First-principles data

Task: estimate the DD-RSH-CAM result for interstitial O in wurtzite CdSe (space group P63mc) (remark: a lower state may be missing; this method missed its lab check on levels).
Answer: zero-phonon line (ZPL) for electron capture at q = +1 1.57 eV, Franck–Condon relaxation energy on electron trapping by the +1 charge state 0.66 eV, ⟨ħω⟩ (e⁻ capture, initial q = +1) 51 meV, classical activation energy for non-radiative electron capture by a centre of charge +1 0.32 eV, PL band maximum ħω_max for radiative capture of a CBM electron in charge state +1 0.91 eV and spectral width of the emission at T = 300 K (e⁻ capture, initial q = +1) 0.50 eV